Simulation summary

amorphous Ga-Zn oxide (Ga:Zn = 1:5), Zn atom (bonded to 3 O and 1 H; to 4 O without the defect; 1.73 Å from the defect) at an O vacancy holding two H (charge +2; as one H on metal and a hydroxyl; the missing O was bonded to 1 Ga and 3 Zn; nearest metals Ga at 1.7 Å, Zn at 2.1 Å, Zn at 2.1 Å, Zn at 2.3 Å and Zn at 3.4 Å) / HSE06 on r²SCAN geometries (remark: such values missed their lab check; a learned potential made the glass) / quadrupole coupling C_Q of ⁶⁷Zn -18.7 MHz
amorphous Ga-Zn oxide (Ga:Zn = 5:1), Zn atom (bonded to 4 O; to 6 O without the defect; 2.60 Å from the defect) at an O vacancy (charge 0; the missing O was bonded to 3 Ga and 1 Zn; nearest metals Ga at 1.4 Å, Ga at 1.8 Å, Zn at 2.6 Å, Ga at 2.8 Å and Ga at 3.5 Å) / LAK on r²SCAN geometries (remark: such values missed their lab check; a learned potential made the glass; includes a lasting rearrangement of the glass) / quadrupole coupling C_Q of ⁶⁷Zn 14.1 MHz
amorphous indium zinc oxide with an atomic In:Zn ratio of 1:2, Zn atom (bonded to 4 O; 2.75 Å from the defect) at interstitial H (charge -1; as a hydroxyl; nearest metals Zn at 2.4 Å, Zn at 2.4 Å, In at 2.6 Å, In at 2.7 Å and Zn at 2.7 Å) / LAK on r²SCAN geometries (remark: such values missed their lab check; a learned potential made the glass; it may ionize in a larger cell; metals trap two of the electrons, and in HSE06 such forms are almost never as stable as charge +1; includes a lasting rearrangement of the glass) / quadrupole coupling C_Q of ⁶⁷Zn -21.3 MHz
amorphous In-Ga-Zn oxide (In:Ga:Zn = 1:2:1), Zn atom (bonded to 5 O; 3.83 Å from the defect) at interstitial H (charge -1; as H on metal; nearest metals Ga at 1.6 Å, Ga at 1.8 Å, Ga at 2.8 Å, In at 3.0 Å and Ga at 3.2 Å) / LAK on r²SCAN geometries (remark: such values missed their lab check; a learned potential made the glass; usually not the lowest form at this charge) / quadrupole coupling C_Q of ⁶⁷Zn 19.0 MHz
amorphous In-Zn oxide (In:Zn = 1:3), Zn atom (bonded to 5 O; 3.99 Å from the defect) at interstitial H (charge -1; as H on metal; nearest metals Zn at 1.5 Å, Zn at 1.8 Å, Zn at 2.1 Å, Zn at 2.7 Å and Zn at 3.1 Å) / r2SCAN meta-GGA (remark: such values missed their lab check; a learned potential made the glass; usually not the lowest form at this charge; the sign means little, as η is near 1) / quadrupole coupling C_Q of ⁶⁷Zn 14.7 MHz / field-gradient asymmetry η 0.90
amorphous gallium zinc oxide with an atomic Ga:Zn ratio of 1:1, Zn atom (bonded to 4 O; 2.67 Å from the defect) at an O vacancy holding one H (charge +1; as H on metal; the missing O was bonded to 1 Ga and 3 Zn; nearest metals Ga at 1.9 Å, Zn at 2.1 Å, Zn at 2.7 Å, Ga at 2.8 Å and Zn at 3.1 Å) / r2SCAN meta-GGA (remark: such values missed their lab check; a learned potential made the glass) / quadrupole coupling C_Q of ⁶⁷Zn 32.9 MHz / field-gradient asymmetry η 0.84
amorphous InGaZnO_x (In/Ga/Zn molar ratio 2/1/3), Zn atom (bonded to 4 O; 2.55 Å from the defect) at interstitial H (charge -1; as a hydroxyl; nearest metals Zn at 2.5 Å, In at 2.5 Å, Zn at 2.5 Å, Zn at 2.6 Å and In at 2.7 Å) / HSE06 on r²SCAN geometries (remark: such values missed their lab check; a learned potential made the glass; it may ionize in a larger cell; metals trap two of the electrons, and in HSE06 such forms are almost never as stable as charge +1) / quadrupole coupling C_Q of ⁶⁷Zn 16.3 MHz
amorphous-phase InGaZnO4, Zn atom (bonded to 4 O; 3.75 Å from the defect) at an O vacancy (charge +2; the missing O was bonded to 1 In and 2 Zn; nearest metals Zn at 2.0 Å, In at 2.2 Å, Zn at 2.4 Å, Ga at 2.7 Å and Ga at 2.7 Å) / r2SCAN meta-GGA (remark: such values missed their lab check; a learned potential made the glass; the sign means little, as η is near 1) / quadrupole coupling C_Q of ⁶⁷Zn 16.1 MHz / field-gradient asymmetry η 0.96
amorphous indium zinc oxide with an atomic In:Zn ratio of 1:5, Zn atom (bonded to 4 O; 3.93 Å from the defect) at an O vacancy holding one H (charge -1; as H on metal; the missing O was bonded to 4 Zn; nearest metals Zn at 1.7 Å, Zn at 1.8 Å, Zn at 1.9 Å, Zn at 2.1 Å and Zn at 3.2 Å) / HSE06 on r²SCAN geometries (remark: such values missed their lab check; a learned potential made the glass; it may ionize in a larger cell; metals trap two of the electrons, and in HSE06 such forms are almost never as stable as charge +1) / quadrupole coupling C_Q of ⁶⁷Zn 12.9 MHz
amorphous InGaZnO_x (In/Ga/Zn molar ratio 1/1/2), Zn atom (bonded to 4 O; 3.59 Å from the defect) at an O vacancy (charge 0; the missing O was bonded to 1 In, 1 Ga and 2 Zn; nearest metals Zn at 1.8 Å, In at 1.9 Å, Zn at 1.9 Å, Ga at 2.5 Å and Zn at 3.4 Å) / r2SCAN meta-GGA (remark: such values missed their lab check; a learned potential made the glass) / quadrupole coupling C_Q of ⁶⁷Zn 19.4 MHz / field-gradient asymmetry η 0.49
amorphous gallium zinc oxide with an atomic Ga:Zn ratio of 1:2, Zn atom (with a share of the trapped electrons; neighbours O at 1.93, 1.98 and 1.99 Å; nearest metal Ga at 2.47 Å; 1.51 Å from the defect) at an O vacancy (charge 0; the missing O was bonded to 1 Ga and 2 Zn; nearest metals Ga at 1.5 Å, Zn at 1.5 Å, Zn at 2.1 Å, Ga at 3.2 Å and Zn at 3.4 Å) / r2SCAN meta-GGA (remark: such values missed their lab check; a learned potential made the glass) / quadrupole coupling C_Q of ⁶⁷Zn 9.7 MHz / field-gradient asymmetry η 0.13
amorphous In-Ga-Zn oxide (In:Ga:Zn = 1:3:6), Zn atom (bonded to 4 O at 1.92 to 2.06 Å), defect-free, quenched sample 5 / r2SCAN meta-GGA (remark: such values missed their lab check; a learned potential made the glass; the sign means little, as η is near 1) / quadrupole coupling C_Q of ⁶⁷Zn 14.4 MHz / field-gradient asymmetry η 0.91